| Crystal | Symmetry | System | Theory | Remark | Result |
|---|---|---|---|---|---|
| Ag2 Ba2 H2 Se1 Te1 | P4mm | - | PET-MAD-S 1.6+D3(BJ) (machine-learned potential) | without LO-TO splitting | highest zone-center phonon 822 cm-1 |
| BaSiCl6 | Fm-3m | - | DFT-PBEsol | - | volume 35.2 Å³/atom |
| YZr2Rh | P4mm | - | PBEsol+DMFT | - | largest lasting moment of a d shell in the paramagnet 0.081 μB; largest instantaneous moment of a d shell 1.210 μB; mass enhancement of the quasiparticles 1.021 |
| F4 Sb1 Tl1 | C2 | biaxial ε$_{∥}$ = -2%, (001) plane | MACE-MPA-0 (machine-learned potential) | - | lowest optical phonon at the zone centre (negative if imaginary) 29.82 cm⁻¹ |
| Cr1 Pd2 | Fmmm | - | DFT-r2SCAN | - | density 10.08 g/cm³; mean distance to the nearest neighbour 2.680 Å; lattice constant a 3.903 Å; lattice constant b 3.916 Å; lattice constant c 11.41 Å; mean distance from the Pd site to its 12 nearest neighbours 2.756 Å |
| N5 Nb2 Ta2 V1 | P3m1 | - | DFT (LDA) | - | density of states within about 0.2 eV of the Fermi level 0.117 states/eV per atom |
| Mg4ZnO5 | I4/m | - | SCAN | - | calculated smallest direct gap 4.713 eV |
| Zr2SeS | Imma | - | PET-OMAD-S (machine-learned potential) | - | volume 18.5 Å³/atom |